First-principles data

Formula & System & Functional & Result \\
\hline
second intermediate in the aqueous cleavage of the B-O bond of B(OH)2-OSi(OH)3 (a cluster model of borosilicate glass) by acid hydrolysis with H3O⁺ & 3 further explicit waters, etchant at 1 mol/L, associative path; at this point: adduct & ωB97M-V/SMD//B3LYP-D4 & B-O Wiberg bond order (bond to the leaving group) 0.60; intrinsic atomic orbital charge on the central B 0.92 e; intrinsic atomic orbital charge on the leaving O -0.78 e \\
second transition state in the aqueous cleavage of the B-O bond of B(OH)F-OSi(OH)3 (a cluster model of borosilicate glass) by H3PO4 & 3 further explicit waters, etchant at 1 mol/L, associative path; at this point: 2 H transfers & ωB97M-V/SMD//B3LYP-D4 & B-O Wiberg bond order (bond to the leaving group) 0.68; intrinsic atomic orbital charge on the central B 0.95 e; intrinsic atomic orbital charge on the leaving O -0.84 e \\
second transition state for B–O bond cleavage by aqueous F⁻ in the B$_{2}$O$_{3}$ cluster model B(OH)$_{2}$-OB(OH)$_{2}$ & 3 further explicit waters, etchant at 1 mol/L, associative path; at this point: B-O breaks & ωB97M-V/SMD//B3LYP-D4 & B-O Wiberg bond order (bond to the leaving group) 0.12; intrinsic atomic orbital charge on the central B 1.01 e; intrinsic atomic orbital charge on the leaving O -0.87 e \\
first intermediate in the aqueous cleavage of the B-O bond of B(OH)2-OSi(OH)3 (a cluster model of borosilicate glass) by HF with H3PO4 & 3 further explicit waters, etchant at 1 mol/L, its parts already together, associative path; at this point: adduct & ωB97M-V/SMD//B3LYP-D4 & B-O Wiberg bond order (bond to the leaving group) 0.77; intrinsic atomic orbital charge on the central B 0.94 e; intrinsic atomic orbital charge on the leaving O -0.89 e; B-F Wiberg bond order (new bond) 0.69 \\
second intermediate in the aqueous cleavage of the B-O bond of B(OH)2-OSi(OH)3 (a cluster model of borosilicate glass) by HF with H3PO4 & 3 further explicit waters, etchant at 1 mol/L, its parts already together, associative path; at this point: adduct & ωB97M-V/SMD//B3LYP-D4 & B-O Wiberg bond order (bond to the leaving group) 0.54; intrinsic atomic orbital charge on the central B 0.97 e; intrinsic atomic orbital charge on the leaving O -0.79 e; B-F Wiberg bond order (new bond) 0.74 \\
first intermediate in the aqueous cleavage of the B-O bond of B(OH)2-OSi(OH)3 (a cluster model of borosilicate glass) by NH2OH (by its O) & 3 further explicit waters, etchant at 1 mol/L, associative path; at this point: adduct & ωB97M-V/SMD//B3LYP-D4 & B-O Wiberg bond order (bond to the leaving group) 0.80; intrinsic atomic orbital charge on the central B 0.87 e; intrinsic atomic orbital charge on the leaving O -0.90 e \\
second intermediate in the aqueous cleavage of the B-O bond of BF2-OSi(OH)3 (a cluster model of borosilicate glass) by HF with H3O⁺ & 3 further explicit waters, etchant at 1 mol/L, its parts already together, associative path; at this point: adduct & ωB97M-V/SMD//B3LYP-D4 & B-O Wiberg bond order (bond to the leaving group) 0.60; intrinsic atomic orbital charge on the central B 1.10 e; intrinsic atomic orbital charge on the leaving O -0.76 e \\
second intermediate in the aqueous cleavage of the B-O bond of B(OH)2-OB(OH)2 (a cluster model of B2O3) by HF with H3O⁺ & 3 further explicit waters, etchant at 1 mol/L, its parts already together, associative path; at this point: adduct & ωB97M-V/SMD//B3LYP-D4 & B-O Wiberg bond order (bond to the leaving group) 0.57; intrinsic atomic orbital charge on the central B 0.97 e; intrinsic atomic orbital charge on the leaving O -0.64 e; B-F Wiberg bond order (new bond) 0.72 \\
the first transition state in the aqueous cleavage of the B-O bond of [B(OH)2F-OSiH3]⁻ (a cluster model of borosilicate glass) by H3PO4 & 3 further explicit waters, etchant at 1 mol/L, dissociative path; at this point: B-O breaks and H transfer & ωB97M-V/SMD//B3LYP-D4 & B-O Wiberg bond order (bond to the leaving group) 0.31; intrinsic atomic orbital charge on the central B 0.97 e; intrinsic atomic orbital charge on the leaving O -0.81 e \\
first transition state in the aqueous cleavage of the B-O bond of B(OH)2-OB(OH)2 (a cluster model of B2O3) by acid hydrolysis with H3O⁺ & 3 further explicit waters, etchant at 1 mol/L, associative path; at this point: B-O forms & ωB97M-V/SMD//B3LYP-D4 & B-O Wiberg bond order (bond to the leaving group) 0.86; intrinsic atomic orbital charge on the central B 0.94 e; intrinsic atomic orbital charge on the leaving O -0.72 e; B-O Wiberg bond order (forming bond) 0.29 \\
the first transition state in the aqueous cleavage of the B-O bond of B(OH)2-OSi(OH)3 (a cluster model of borosilicate glass) by two HF & 3 further explicit waters, etchant at 1 mol/L, its parts already together, associative path; at this point: B-F forms and H transfer & ωB97M-V/SMD//B3LYP-D4 & B-O Wiberg bond order (bond to the leaving group) 0.88; intrinsic atomic orbital charge on the central B 0.94 e; intrinsic atomic orbital charge on the leaving O -0.88 e; B-F Wiberg bond order (forming bond) 0.30 \\
second transition state in the aqueous cleavage of the B-O bond of B(OH)2-OSi(OH)3 (a cluster model of borosilicate glass) by HF2⁻ with NH4⁺ & 3 further explicit waters, etchant at 1 mol/L, its parts already together, associative path; at this point: 2 H transfers & ωB97M-V/SMD//B3LYP-D4 & B-O Wiberg bond order (bond to the leaving group) 0.60; intrinsic atomic orbital charge on the central B 0.96 e; intrinsic atomic orbital charge on the leaving O -0.82 e \\
first transition state in the aqueous cleavage of the B-O bond of B(OH)2-OSi(OH)3 (a cluster model of borosilicate glass) by acid hydrolysis with H3O⁺ & 3 further explicit waters, etchant at 1 mol/L, associative path; at this point: B-O forms & ωB97M-V/SMD//B3LYP-D4 & B-O Wiberg bond order (bond to the leaving group) 0.89; intrinsic atomic orbital charge on the central B 0.94 e; intrinsic atomic orbital charge on the leaving O -0.87 e; B-O Wiberg bond order (forming bond) 0.27 \\
second intermediate in the aqueous cleavage of the B-O bond of BF2-OSi(OH)3 (a cluster model of borosilicate glass) by H3PO4 & 3 further explicit waters, etchant at 1 mol/L, associative path; at this point: adduct & ωB97M-V/SMD//B3LYP-D4 & B-O Wiberg bond order (bond to the leaving group) 0.60; intrinsic atomic orbital charge on the central B 1.03 e; intrinsic atomic orbital charge on the leaving O -0.76 e \\
transition state of the first step in aqueous-phase B-O cleavage of the B$_{2}$O$_{3}$ model compound B(OH)$_{2}$-OB(OH)$_{2}$ by H2O & 3 further explicit waters, in pure water, associative path; at this point: B-O forms & ωB97M-V/SMD//B3LYP-D4 & B-O Wiberg bond order (bond to the leaving group) 0.83; intrinsic atomic orbital charge on the central B 0.92 e; intrinsic atomic orbital charge on the leaving O -0.76 e; B-O Wiberg bond order (forming bond) 0.32 \\